Calculated properties

When a NaAuC<sub>2</sub>(110) slab [P4/mmm, no. 123] (5.3 Å thin film) is calculated with TASK, the VBM depth below vacuum is 5.55 eV. When the (11-20) surface of Cs5CuSb2 [R-3m] (9.5 Å film) is calculated with r²SCAN, the VBM depth below vacuum is 2.08 eV. We ran r2SCAN+D3(BJ) on a sheet of WMoS3Se [Pmc21] (1 layer) (remark: doubtful) and found that its VBM depth below vacuum is 6.09 eV. When the (100) surface of Na2CdTiO4 [I-4] (12.7 Å film) is calculated with MS-PBEl, the VBM depth below vacuum is 5.86 eV. When an ultrathin sheet of PdP<sub>2</sub>S<sub>6</sub> [C2, no. 5] (2 layers thick) is calculated with r²SCAN, the VBM depth below vacuum is 6.37 eV. When a Be<sub>2</sub>HgZnS<sub>4</sub>(010) slab [Cm, no. 8] (5.5 Å thin film) is calculated with HSEsol, the VBM depth below vacuum is 6.64 eV. We ran r2SCAN+rVV10 on a sheet of NbSe2IBr [P-1] (2 layers) and found that its VBM depth below vacuum is 5.41 eV. We ran HSEsol on a Ge<sub>2</sub>Si<sub>5</sub>C(010) slab [Cm, no. 8] (9.2 Å thin film) and found that its VBM depth below vacuum is 5.02 eV. We ran GAM on the neutral S vacancy (site 4 of 6) in a sheet of TiSnS<sub>3</sub>Se (simulation box of 36 atoms) (remark: doubtful) and found that its VBM depth below vacuum is 5.57 eV. We ran r2SCAN+D3(BJ) on a Cd<sub>3</sub>Hg<sub>2</sub>Te<sub>5</sub>(100) slab [Imm2, no. 44] (9.2 Å thin film) and found that its VBM depth below vacuum is 5.36 eV. When an In<sub>2</sub>S<sub>3</sub>(010) slab [P2<sub>1</sub>/m, no. 11] (13.6 Å thin film) is calculated with HISS, the VBM depth below vacuum is 6.94 eV. When an ultrathin sheet of Sb<sub>3</sub>AsS<sub>6</sub> [Pmc2<sub>1</sub>, no. 26] (1 ML) is calculated with DFT-LDA (remark: doubtful), the VBM depth below vacuum is 5.85 eV. When a RbMgRhCl<sub>6</sub>(11-20) slab [P312, no. 149] (6.2 Å thin film) is calculated with r²SCAN, the VBM depth below vacuum is 7.21 eV. When a BaAgBiTe<sub>3</sub>(010) slab [P2<sub>1</sub>/m, no. 11] (9.0 Å thin film) is calculated with HSE, the VBM depth below vacuum is 5.08 eV. When a TlGaSe<sub>2</sub>(100) slab [I4/mcm, no. 140] (11.9 Å thin film) is calculated with WC, the VBM depth below vacuum is 5.59 eV. We ran r²SCAN on a SrRu<sub>2</sub>O<sub>6</sub>(10-11) slab [P6<sub>3</sub>/mcm, no. 193] (4.1 Å thin film) and found that its VBM depth below vacuum is 5.60 eV.